First-principles data

compound, space group, case, theory, remark, result
CsRbNbVN4, "F-43m, No. 216", -, DFT-LDA, doubtful, hole conductivity effective mass (directional harmonic mean) 0.361 mₑ
Ba2Fe2OSe2F2, "I4/mmm, No. 139", "neutral Fe self-interstitial (Fe(i)), 36-atom cell, from the pure elements", hybrid DFT (HSE06), doubtful: it includes the strain energy of another functional's geometry, ΔEf 3.80 eV
Ti5PtZn2, I4/mmm, -, MACE-MPA-0 (machine-learned potential), -, frequency of the lowest Γ-point optical mode (negative values denote imaginary frequencies) 67.29 1/cm
RuNi2Al3, "P4/mmm, No. 123", "(101) surface, 11.2 Å film", DFT-LDA, -, density of electronic states g(E) within roughly 0.2 eV on either side of the Fermi level 0.567 states/eV per atom
hafnium trisulfide (HfS3), "P2_1/m, No. 11", "Ir atom occupying a Hf lattice site (Ir(Hf)), 25% Ir", r²SCAN+D3(BJ), -, M_tot per cell 1 μB; largest on-site spin moment 0.384 μB
Pb2CdTe3, "Immm, No. 71", "(001) surface, 19.9 Å film", WC, doubtful: it includes the strain energy of another functional's geometry, surface energy 0.40 J/m2
IrCo2Ni2Al5, "P4mm, No. 99", "(110) surface, 8.2 Å film", MS-B86bl, -, work function 4.81 eV
VCr5, Cmmm, "(010) surface, 12.0 Å film", DFT (r2SCAN), -, density of electronic states g(E) within roughly 0.2 eV on either side of the Fermi level 0.709 states/eV per atom